First-principles data

Mg3Zn5S5Se3 (P3m1), As substituting for Se (site 3 of 3), 1 in 12; r2SCAN+D3(BJ)-ATM (remark: doubtful: the moment doesn't fit the electron count, so bands are partly filled on this k-mesh); calculated width of the largest electronic gap close to EF: 1.701 eV; calculated occupied-unoccupied gap: 0.000 eV